Simulation summary

Fm-3m LiCl(100) on Ia-3 Lu2O3(100); r2SCAN+rVV10; work of separation W$_{sep}$ 0.883 J/m²; shortest interatomic distance across the interface 1.75 angstrom; interfacial dipole energy -0.706 eV
Tm(0001) [P6$_{3}$/mmc] contact on 4H SiC(0001)A; r2SCAN+rVV10 with HSE06 band edges (remark: this method failed a lab check: a barrier's change between two metals on one substrate; 4f levels left out); electron injection barrier 1.66 eV; hole injection barrier 1.49 eV